First-principles data

compound & space group & theory & remark & computed exciton binding energy included in the optical gap [eV] \\
\hline
GaAlSb$_2$ & No. 115 & the Wannier-Mott model (on r2SCAN's masses and permittivity) & by the Wannier-Mott model & 0.00 \\